| formula | space group | system | theory | remark | principal ¹⁸⁹Os hyperfine coupling constant (smallest in magnitude) [MHz] | principal ¹⁸⁹Os hyperfine coupling constant (second largest in magnitude) [MHz] | principal ¹⁸⁹Os hyperfine coupling constant of largest magnitude [MHz] |
|---|---|---|---|---|---|---|---|
| alpha-quartz SiO2 | P3221 | Os on Si's site, charge -1, spin 3/2, about C2 symmetry, nucleus: Os with 4 O at 1.93 to 1.94 Å, part of the defect and with the most spin | HSE | transition-metal guests' couplings missed their lab check; much of the isotropic part may be the PAW potential's error; the PAW potential made test molecules' isotropic parts too large; the orbital term is left out, and may be large; the isotropic part lacks core polarization; in a test radical the isotropic part was over 25% off the all-electron value | -329 | -333 | -367 |